Computed values

bare 4H-SiC(11-20), surface Si atom (bonded to 3 C, and to Cl of the adsorbate; 0.1 Å below the adsorbate-free surface's top heavy atom) beside intact adsorbed SiMe3Cl, coverage 0.93 per nm² / r2SCAN+rVV10 (remark: at best metastable, as a reacted form is lower) / shortest bond length Si-C: 1.79 Å / longest bond length Si-C: 1.88 Å / bond length Si-Cl (to the adsorbate): 2.36 Å
clean Si(001)-2×1 terminated by a monolayer of Sb, neutral Pb atom on Si's site, 2.36 nm² supercell / ωB97M-V//r2SCAN+rVV10 (remark: r2SCAN+rVV10 missed its lab check) / segregation energy from the ninth atomic layer to the second atomic layer (negative if favourable): -0.40 eV / segregation energy from the ninth atomic layer to the third atomic layer (between the dimer rows) (negative if favourable): -0.38 eV / segregation energy from the ninth atomic layer to the fourth atomic layer (between the dimer rows) (negative if favourable): -0.27 eV / segregation energy from the ninth atomic layer to the fourth atomic layer (under a dimer row) (negative if favourable): 0.15 eV / segregation energy from the ninth atomic layer to the sixth atomic layer (negative if favourable): -0.02 eV